Simulation summary

formula & space group & method & result \\
\hline
triclinic Na21Sr2O(CN2)11(NH2) & P1 & r2SCAN+rVV10 & hole self-trapping energy 0.94 eV; depth of the self-trapped hole's level 2.20 eV \\
monoclinic Ca2Si3O8 & P2_1/c & r2SCAN & hole self-trapping energy 1.28 eV; depth of the self-trapped hole's level 3.04 eV; depth of the level of a hole self-trapped on O 3.04 eV \\